Computed values

Formula; Case; Functional; Remark; log10 of the ratio of the uptake rate on W(110) to that on SiO2 at 150 °C; log10 of the ratio of the uptake rate on W(110) to that on SiO2 at 250 °C
pair of bare W(110) and, as its reference, amorphous SiO2 with 4.1 OH/nm²; "initial uptake of HfCl4 after the inhibitor benzotriazole (100 Pa; a full layer wherever it stays), precursor partial pressure 10 Pa"; transition-state theory on r2SCAN+rVV10 (no better than guessing on published processes); "this method missed its lab check on sticking probabilities; first steps on ideal surfaces, not a film's selectivity; one patch of a glass that a learned potential made; the slab has a lower form; this approach missed its lab check on selectivity; uptake on SiO2 may be too low; uptake on W(110) may be too high"; 0.0; 1.4